Calculated properties

Within MACE-MPA-0+D3(BJ) (machine-learned potential), ordered GaSe0.5S0.5 in P3m1, trigonal is found to have a volume of 24 Å³/atom.
Within PET-OMAD-S (machine-learned potential), RuNb2N3 in P-62m is found to have a volume of 10 Å³/atom.